Simulation summary

Compound & Symmetry & Case & Functional & Remark & Result \\
\hline
α-quartz silica & P3$_{2}$21 & Au incorporated on the Si sublattice, charge 0, spin 1/2, about C1 symmetry, nucleus: O with 1 Si at 1.65 Å and 1 Au at 1.89 Å, 3.69 Å from the atom with the most spin & r²SCAN on HSE06 geometries & - & spin density integrated over the atom's Voronoi cell 0.286 electrons \\
Si$_{0.5}$Ge$_{0.5}$(100)-(2×1):H (one H bonded to each dimer atom) & - & band of the Ge-H stretch of GeH bonded to three Si (one mode per cell) at the reacting site before the step Si-H* + MoO2Cl2 → Si-MoO2Cl* + HCl, 1.2 nm² cell & PBEsol & one random arrangement of the alloy & harmonic frequency 2010 1/cm \\